First-principles data

- PdPtAgGa [I4/mmm]: HSE06 calculated band gap 0.00 eV
- HfN$_2$O$_4$Y$_2$Zr [C2, no. 5]: MS1 calculated band gap 2.84 eV
- AtCa$_2$O$_6$Rb [R-3, no. 148], at the lattice parameters of RbSr$_2$O$_6$At: r2SCAN calculated band gap 1.59 eV
- AuCl$_6$Ti [P-1, no. 2]: LDA calculated band gap 0.00 eV
- Co$_6$Ga$_3$Nb$_2$Ta [Immm, no. 71]: HSE06 calculated band gap 0.00 eV
- AgCs$_3$K$_2$Sb$_2$ [R-3m, no. 166], ε$_{biax}$ = -4.5% in the (0001) plane: OFR2 calculated band gap 1.61 eV
- Mo$_3$Ta$_5$ [Pmm2, no. 25]: HSE06 calculated band gap 0.00 eV
- AsBGaSb [Cc, no. 9]: HISS calculated band gap 1.06 eV
- FeHf$_2$Rh [P4/mmm, no. 123]: PBEsol calculated band gap 0.00 eV
- MgBe2ZnS4 [P-42m], -1% biaxial strain in the (001) plane: evGW0@r²SCAN calculated band gap 4.84 eV
- LuSe$_4$Ta [P2/c, no. 13]: PBEsol calculated band gap 0.40 eV
- Al2CuPtRu2 [C2]: HSE06 calculated band gap 0.00 eV
- GeO$_4$Si [I4$_1$md, no. 109], uniaxial strain ∥ [110]: +2%, transverse dimensions constant: evGW@r²SCAN calculated band gap 6.44 eV
- As$_2$Ga$_3$P [P3m1, no. 156], uniaxial strain ∥ [0001]: +1.5%, transverse dimensions constant: HSE06 calculated band gap 1.57 eV
- Ge$_3$MoSiTi [C2, no. 5]: HSE12+SOC calculated band gap 0.00 eV
- CaMg$_2$P$_2$ [P-3m1, no. 164]: M11 calculated band gap 6.30 eV